| Crystal | Symmetry | Method | Result | lab value |
|---|---|---|---|---|
| triclinic Pd4As2Se7 | P1, no. 1 | DFT (r2SCAN) | density 5.28 g/cm^3; energy relative to the most stable decomposition products 45 meV/atom; cohesive energy of the solid 3.35 eV per atom | - |
| monoclinic Na2IrO4 | C2/c, no. 15 | r2SCAN+rVV10 | density 5.60 g/cm^3; energy relative to the most stable decomposition products 9 meV/atom; cohesive energy of the solid 4.33 eV per atom | - |
| hexagonal LiNbN2 | P63/mmc, no. 194 | r2SCAN+rVV10 | density 5.05 g/cm^3; energy relative to the most stable decomposition products 59 meV/atom; cohesive energy of the solid 5.61 eV per atom | - |
| FeTaO4 | I41md | DFT (PBE) | density 7.35 g/cm^3; energy relative to the most stable decomposition products 46 meV/atom; cohesive energy of the solid 6.40 eV per atom | - |
| LiLu2PS2 | P-3m1 | r2SCAN+rVV10 | density 6.33 g/cm^3; energy relative to the most stable decomposition products 11 meV/atom; cohesive energy of the solid 5.41 eV per atom | - |
| rhombohedral As2TeSe2 | R3m, no. 160 | r2SCAN+rVV10 | density 5.84 g/cm^3; energy relative to the most stable decomposition products 21 meV/atom; cohesive energy of the solid 2.88 eV per atom | - |
| hexagonal RbTe | P-62m, no. 189 | DFT (PBE) | density 3.60 g/cm^3; energy relative to the most stable decomposition products -17 meV/atom; cohesive energy of the solid 2.44 eV per atom | - |
| rhombohedral K2InIO6 | R3, no. 146 | DFT (PBE) | density 4.18 g/cm^3; energy relative to the most stable decomposition products -5 meV/atom; cohesive energy of the solid 3.54 eV per atom | - |
| monoclinic ScTi8Cl18 | P2/m, no. 10 | r2SCAN+U+rVV10 | density 2.86 g/cm^3; energy relative to the most stable decomposition products 19 meV/atom | - |
| orthorhombic BeAlPTe | Pmn21, no. 31 | r2SCAN+rVV10 | density 3.78 g/cm^3; energy relative to the most stable decomposition products 26 meV/atom; cohesive energy of the solid 3.99 eV per atom | - |
| monoclinic Rb3ScBr6 | P21/c, no. 14 | DFT (PBE) | density 3.30 g/cm^3; energy relative to the most stable decomposition products -1 meV/atom; cohesive energy of the solid 3.26 eV per atom | - |
| monoclinic calcium metaborate | P21/c, no. 14 | DFT (r2SCAN) | density 3.33 g/cm^3; cohesive energy of the solid 6.60 eV per atom | CaB2O4 (calciborite, Pccn): density = 2.88 g/cm³ (directly measured, natural mineral) |
| CuAl2-type AgIn2 | - | DFT (r2SCAN) | density 8.33 g/cm^3; energy relative to the most stable decomposition products 19 meV/atom; cohesive energy of the solid 2.60 eV per atom; electronic DOS g(EF) 0.38 per eV per atom | - |
| orthorhombic Cs5BaAs2I | Cccm, no. 66 | DFT (PBE) | density 3.66 g/cm^3; cohesive energy of the solid 2.12 eV per atom; electronic DOS g(EF) 0.04 per eV per atom | - |
| β-tetraphosphorus pentasulfide | - | r2SCAN+rVV10 | density 2.28 g/cm^3; energy relative to the most stable decomposition products 18 meV/atom; cohesive energy of the solid 3.47 eV per atom | density = 2.26 g/cm³ (β, single crystal, X-ray density, X-ray diffraction) |
| orthorhombic SrZn2Sb2 | Pnma, no. 62 | DFT (r2SCAN) | density 5.79 g/cm^3; energy relative to the most stable decomposition products 23 meV/atom; cohesive energy of the solid 2.55 eV per atom | - |
| tetragonal barium magnesium disilicate | P-421m, no. 113 | DFT (r2SCAN) | density 4.24 g/cm^3; energy relative to the most stable decomposition products -18 meV/atom; cohesive energy of the solid 6.14 eV per atom | Ba2MgSi2O7 (phase not stated): density = 4.26 g/cm³ (Eu-doped) |
| rhombohedral Yb2AsI | R-3m, no. 166 | DFT (r2SCAN) | density 7.83 g/cm^3; energy relative to the most stable decomposition products -9 meV/atom; cohesive energy of the solid 3.62 eV per atom; electronic DOS g(EF) 0.53 per eV per atom | - |
| CsBaLuI6 | P-31c | DFT (PBE) | density 3.88 g/cm^3; energy relative to the most stable decomposition products 16 meV/atom; cohesive energy of the solid 3.19 eV per atom | - |
| NpSb | Fm-3m | r2SCAN+rVV10 | density 9.47 g/cm^3; energy relative to the most stable decomposition products -58 meV/atom; cohesive energy of the solid 4.74 eV per atom; electronic DOS g(EF) 0.20 per eV per atom | - |
| Li4MnFe3O8 | C2/m | r2SCAN+U | density 4.29 g/cm^3; energy relative to the most stable decomposition products 33 meV/atom | - |
| CeMg8C | P4/nmm | DFT (r2SCAN) | density 2.65 g/cm^3; energy relative to the most stable decomposition products 46 meV/atom; cohesive energy of the solid 2.56 eV per atom; electronic DOS g(EF) 0.42 per eV per atom | - |
| SrAg2Sn2 | I4/mmm | DFT (PBE) | density 6.81 g/cm^3; energy relative to the most stable decomposition products -23 meV/atom; cohesive energy of the solid 2.96 eV per atom; electronic DOS g(EF) 0.34 per eV per atom | - |
| tetragonal Na4Ba2O(PO4)2 | I4/mmm, no. 139 | DFT (r2SCAN) | density 3.57 g/cm^3; energy relative to the most stable decomposition products 88 meV/atom; cohesive energy of the solid 4.92 eV per atom | - |